Calculated properties

| compound | symmetry | case | theory | result |
|---|---|---|---|---|
| In2GaAl2Sb5 | R3m | - | PET-MAD-S 1.6 (machine-learned potential) | arithmetic mean of the Voigt and Reuss shear moduli 24.09 GPa; aggregate Young's modulus Y (VRH) 61.66 GPa; single-crystal elastic constant C11 82.81 GPa; single-crystal elastic constant C12 30.11 GPa; single-crystal elastic constant C13 25.74 GPa; single-crystal elastic constant C33 91.51 GPa |
| ZrCoNiSi2 | I-4m2 | (100) slab, film thickness 5.6 Å | DFT-PBEsol | surface energy γ 2.64 J m-2 |
| BaCa2F6 | Immm | (010) surface, 5.8 Å film | DFT-PBE | surface energy γ 0.69 J m-2 |
| In2GaAsSb2 | Imm2 | (100) slab, film thickness 8.9 Å | DFT-r2SCAN | conduction band minimum below the vacuum level 3.84 eV |